Calculations on Fe3 Ge2 Hf1 (space group P6$_3$/mmc) with r²SCAN yield a shear modulus G of 55.5 GPa, an elastic modulus of 147 GPa, a negative ratio of transverse to axial strain of 0.32, a mass per unit volume of 9.49 g/cm3, a bulk modulus −V(∂P/∂V) of 136 GPa and an A$_U$ of 1.2. With r²SCAN, we obtain for Au1 Zn2 Zr2 (space group P4/mbm) an abs(C$_Q$) for Zn of 5.97 MHz and a highest nuclear quadrupole resonance frequency of zinc of 1.69 MHz.